{"formula": "MgPb₂Se₂Te", "sg": "P3̄m1", "xc": "DFT-r2SCAN", "remark": "without LO-TO splitting", "ω_max(Γ) [cm⁻¹]": 214}
{"formula": "HfO₈SiZr₂", "sg": "P4̄m2", "xc": "SevenNet-0 (machine-learned potential)", "remark": "without LO-TO splitting", "ω_max(Γ) [cm⁻¹]": 710}
{"formula": "CdSn2SSe2", "sg": "P3m1", "xc": "DFT-PBEsol", "remark": "without LO-TO splitting", "ω_max(Γ) [cm⁻¹]": 198}
{"formula": "TaCoRe", "sg": "P3m1", "xc": "MACE-MPA-0 (machine-learned potential)", "remark": "without LO-TO splitting", "ω_max(Γ) [cm⁻¹]": 161}